Compound	Space group	Functional	Remark	Energy of mixing ΔE_mix (reference states: MgHg2S3 and BeHg2S3, both in space group Cmc21) [meV per atom]
monoclinic BeHg4MgS6	Cm	revPBE0	doubtful: it includes the strain energy of another functional's geometry	8.517